MgAlIn2 in I-4m2, +3% biaxial strain in the (001) plane
functional: DFT-LDA
remark: doubtful
total energy per atom referenced to zero strain: 5.890 meV atom⁻¹